According to HISS, ZnRh2In (Fm-3m) has a lowest Γ-point phonon frequency excluding acoustic modes (imaginary reported as negative) of 184.0 1/cm. At the PET-OMat-S (machine-learned potential) level, ScTi3N4 (Cmmm) shows a lowest Γ-point phonon frequency excluding acoustic modes (imaginary reported as negative) of 174.5 1/cm. At the PBEsol level, WZnAl2 (I-4m2) (at 15 GPa) shows a lowest Γ-point phonon frequency excluding acoustic modes (imaginary reported as negative) of 157.0 1/cm. According to PET-MAD-S 1.6+D3(BJ) (machine-learned potential), Ga4TeS3 (P3m1) ((0001) biaxial strain, ε_∥ = -2.25%, ε_⊥ = 0) has a lowest Γ-point phonon frequency excluding acoustic modes (imaginary reported as negative) of 23.63 1/cm. According to r2SCAN+D3(BJ), Ti3SeS5 (R3) has a lowest Γ-point phonon frequency excluding acoustic modes (imaginary reported as negative) of 98.93 1/cm. According to PET-OMat-S (machine-learned potential), 4H-SiC (under +1.5% shear between [0001] and [1-100]) has a lowest Γ-point phonon frequency excluding acoustic modes (imaginary reported as negative) of 191.2 1/cm. According to HSE06, Ba2SrSnO (P4/mmm) has a lowest Γ-point phonon frequency excluding acoustic modes (imaginary reported as negative) of 55.16 1/cm. According to PBEsol+D3, ICl3 (P-1) has a lowest Γ-point phonon frequency excluding acoustic modes (imaginary reported as negative) of 59.56 1/cm. At the PBEsol level, SnGe3S2Se2 (R3m) ((0001) biaxial strain, ε_∥ = -1.5%, ε_⊥ = 0) shows a lowest Γ-point phonon frequency excluding acoustic modes (imaginary reported as negative) of 57.75 1/cm. At the PBEsol level, V3Mn (Cmmm) shows a lowest Γ-point phonon frequency excluding acoustic modes (imaginary reported as negative) of 138.6 1/cm. At the vdW-DF-cx level, CsNaTe (P-6m2) shows a lowest Γ-point phonon frequency excluding acoustic modes (imaginary reported as negative) of 52.05 1/cm. At the r2SCAN level, TlInSeBr6 (I-4) shows a lowest Γ-point phonon frequency excluding acoustic modes (imaginary reported as negative) of 11.57 1/cm, a ⟨ε_∞⟩ of 5.586 and a n_∞ (orientational average) of 2.364. According to PET-OMAD-S (machine-learned potential), TiPt6Pd (P4/mmm) (at 5 GPa) has a lowest Γ-point phonon frequency excluding acoustic modes (imaginary reported as negative) of 91.24 1/cm. According to r2SCAN, InAlP2 (I-42d) ((001) plane strained biaxially by +3%) has a lowest Γ-point phonon frequency excluding acoustic modes (imaginary reported as negative) of 88.51 1/cm. According to LDA, NaIF2 (P63/mmc) has a lowest Γ-point phonon frequency excluding acoustic modes (imaginary reported as negative) of -81.33 1/cm. According to PBEsol, Ni3AgAu2In6 (R-3) ((0001) plane strained biaxially by +4.5%) has a lowest Γ-point phonon frequency excluding acoustic modes (imaginary reported as negative) of 54.53 1/cm.